{"formula": "palladium vanadium sulfide (PdV3S6)", "sg": "P-1", "xc": "r2SCAN meta-GGA", "states at the Fermi level [per eV per atom]": 0.34}
{"formula": "Ca-La-Cu compound CaLa2Cu", "sg": "Cmcm", "xc": "r2SCAN meta-GGA", "states at the Fermi level [per eV per atom]": 0.91}
{"formula": "titanium copper antimonide (Ti10CuSb5)", "sg": "I422", "xc": "r2SCAN meta-GGA", "states at the Fermi level [per eV per atom]": 0.66}
{"formula": "Ba-Au-Zn compound Ba6AuZn5", "sg": "Cmmm", "xc": "r2SCAN meta-GGA", "states at the Fermi level [per eV per atom]": 0.81}
{"formula": "Li-Pd-Zn compound Li3Pd3Zn2", "sg": "R3m", "xc": "r2SCAN meta-GGA", "states at the Fermi level [per eV per atom]": 0.33}
{"formula": "copper magnesium aluminum telluride (Cu2MgAlTe4)", "sg": "I-42m", "xc": "r2SCAN+rVV10", "states at the Fermi level [per eV per atom]": 0.62}
{"formula": "lanthanum gold nitride (La4Au2N)", "sg": "I4/mmm", "xc": "r2SCAN meta-GGA", "states at the Fermi level [per eV per atom]": 0.79}
{"formula": "Y-In-Sn compound Y2In3Sn", "sg": "Pmm2", "xc": "r2SCAN meta-GGA", "states at the Fermi level [per eV per atom]": 0.34}